Nd2SbTe3 [P42/nmc]; r2SCAN+rVV10 (remark: 4f moments left out); total magnetic moment per atom 0.0 Bohr magnetons per atom
BiNiNbO5 [Pm, #6]; r2SCAN+rVV10; ΔH_f -1.9 eV/atom
MgHg2Cd2Te5 [I-4m2]; hybrid DFT (HSE06); calculated minimum vertical gap between the valence and conduction bands 0.99 eV
SrHgCl4 [I-42m, #121], wavelength: 1550; crystal optics for second-harmonic generation (r2SCAN+rVV10's bands, shifted to HSE06's gap); optical birefringence at 1550 nm 0.012; shortest phase-matching SHG output wavelength 972 nm
Cs4NaGaO4 [I222, #23]; DFT (r2SCAN); total magnetic moment per atom 0.0 Bohr magnetons per atom
Li4VMoP4 [P-42m, #111]; the learned potential PET-OMATPES, at its own relaxed structure and not DFT's; volume V after geometry optimisation with a machine-learned force field 20.86 Å³ per atom; MLIP formation energy (MLIP-relaxed structures) -0.566 eV/atom; ML-potential decomposition energy (negative if stable, all structures relaxed with the same potential) 206 meV atom⁻¹
Lu2BiThO4 [P4/mmm, #123]; r2SCAN+rVV10; ΔH_f -3.4 eV/atom
Sr8TiSn3O16 [Immm, #71]; hybrid DFT (HSE06); calculated band gap with SOC 4.96 eV